r²SCAN+D3(BJ)-ATM predicts that a neutral S vacancy (site 1 of 5) in a sheet of Ta2Mo3S10 (30-atom cell, from the pure elements) has an energy of formation of 3.09 eV.
r²SCAN+D3(BJ) gives a (001)-oriented Ca2RhF8 surface [C2/m, no. 12] (4.2 Å slab) a magnetic moment of 0.09 μB/atom.
DFT (LDA) gives the neutral point defect Va_Al (site 2 of 6) in Al6BP7 [R3m, no. 160] (42-atom cell, μ_i = μ_i(pure element)) (remark: doubtful: it includes the strain energy of another functional's geometry) an energy of formation of 5.06 eV.
r²SCAN+D3(BJ) gives a (11-20)-oriented Cd4ZnSe5 surface [R3m, no. 160] (6.3 Å slab) a conduction band minimum below the vacuum level of 3.96 eV.